[GGA-PBE] CoNiGeSi (Pmm2), (110) surface, 4.5 Å film: average nearest-neighbor distance ⟨dNN⟩ = 2.323 Å, film thickness t from the outermost nuclear positions = 2.394 Å, separation of the closest pair of atoms = 2.237 Å
[r²SCAN] PdNiSi2(110) surface (Pmm2, no. 25), slab thickness = 4.6 Å: average nearest-neighbor distance ⟨dNN⟩ = 2.335 Å, film thickness t from the outermost nuclear positions = 2.603 Å, separation of the closest pair of atoms = 2.262 Å
[r²SCAN] Pt4SeS3Te4, nanosheet: average nearest-neighbor distance ⟨dNN⟩ = 2.534 Å, vertical height h between the lowest and highest atoms = 2.818 Å, a = 7.580 Å, average bond length from Se to its 3 closest atoms = 2.584 Å, average bond length from S to its 3 closest atoms = 2.485 Å
[GGA-PBE] germanium(IV) selenide(010) surface (Fdd2, no. 43), slab thickness = 16.1 Å: average nearest-neighbor distance ⟨dNN⟩ = 2.400 Å, film thickness t from the outermost nuclear positions = 14.63 Å, separation of the closest pair of atoms = 2.375 Å
[GGA-PBE] cuprite red copper oxide(111) surface, slab thickness = 7.5 Å: average nearest-neighbor distance ⟨dNN⟩ = 1.858 Å, film thickness t from the outermost nuclear positions = 6.278 Å, separation of the closest pair of atoms = 1.838 Å
[GGA-PBEsol] HfFeSi(010) surface (Pnma, no. 62), slab thickness = 5.9 Å (remark: doubtful): average nearest-neighbor distance ⟨dNN⟩ = 2.371 Å, film thickness t from the outermost nuclear positions = 4.157 Å, separation of the closest pair of atoms = 2.260 Å
[r²SCAN] Cs2PdPt2Se4(110) surface (Fmmm, no. 69), slab thickness = 11.4 Å: average nearest-neighbor distance ⟨dNN⟩ = 2.696 Å, film thickness t from the outermost nuclear positions = 9.496 Å, separation of the closest pair of atoms = 2.368 Å
[GGA-PBEsol] Co2PtAl(110) surface (Pmmm, no. 47), slab thickness = 8.5 Å: average nearest-neighbor distance ⟨dNN⟩ = 2.487 Å, film thickness t from the outermost nuclear positions = 6.833 Å, separation of the closest pair of atoms = 2.417 Å
[GGA-PBEsol] ZrGeTe(100) surface (P4/nmm, no. 129), slab thickness = 11.6 Å: average nearest-neighbor distance ⟨dNN⟩ = 2.801 Å, film thickness t from the outermost nuclear positions = 9.966 Å, separation of the closest pair of atoms = 2.641 Å
[GGA-PBE] Ga6Te3Se2S, nanosheet: average nearest-neighbor distance ⟨dNN⟩ = 2.503 Å, vertical height h between the lowest and highest atoms = 5.204 Å, a = 3.962 Å, unit-cell parameter b = 23.11 Å, average bond length from Se to its 3 closest atoms = 2.524 Å, average bond length from S to its 3 closest atoms = 2.412 Å
[GGA-PBEsol] ordered RuGe0.5Si0.5(100) surface (P21, no. 4), slab thickness = 14.3 Å: average nearest-neighbor distance ⟨dNN⟩ = 2.425 Å, film thickness t from the outermost nuclear positions = 12.79 Å, separation of the closest pair of atoms = 2.380 Å
[GGA-PBEsol] Co3Ni(110) surface (P4/mmm, no. 123), slab thickness = 3.4 Å: average nearest-neighbor distance ⟨dNN⟩ = 2.335 Å, film thickness t from the outermost nuclear positions = 1.625 Å, separation of the closest pair of atoms = 2.318 Å
[GGA-PBE] hafnium germanate(100) surface (Cmmm, no. 65), slab thickness = 13.1 Å: average nearest-neighbor distance ⟨dNN⟩ = 1.929 Å, film thickness t from the outermost nuclear positions = 12.77 Å, separation of the closest pair of atoms = 1.812 Å
[GGA-PBE] ordered Sc0.6Al0.4N(010) surface (Immm, no. 71), slab thickness = 6.6 Å: average nearest-neighbor distance ⟨dNN⟩ = 2.118 Å, film thickness t from the outermost nuclear positions = 4.435 Å, separation of the closest pair of atoms = 2.075 Å
[GGA-PBE] HfIrSi2(100) surface (Pmn21, no. 31), slab thickness = 8.1 Å: average nearest-neighbor distance ⟨dNN⟩ = 2.497 Å, film thickness t from the outermost nuclear positions = 6.449 Å, separation of the closest pair of atoms = 2.322 Å
[GGA-PBE] CrNbC2(11-20) surface (P-6m2, no. 187), slab thickness = 7.3 Å (remark: doubtful): average nearest-neighbor distance ⟨dNN⟩ = 2.002 Å, film thickness t from the outermost nuclear positions = 5.894 Å, separation of the closest pair of atoms = 1.875 Å